Simulation summary

* Cu(hfac)2 plus H₂O₂ thermal ALD route to Cu on Cu(111), precursor dosed first, doses: 10 Pa for 2 s then 100 Pa for 10 s, with 5 s purges, hfac: hexafluoroacetylacetonate: a mean-field microkinetic model on RPBE//rev-vdW-DF2 (worse than guessing on published processes) (remark: this model missed its lab check; the precursor already loosens a ligand as it lands; the model has no sink for the precursor's carbon, so any that stays limits growth; saturation is unsure, as dense layers rebuild the surface; no growth of Cu; that may be false, as this functional puts deposition too far uphill) net Cu GPC at 100 °C 0.00 atoms/nm², net Cu GPC at 400 °C 0.00 atoms/nm²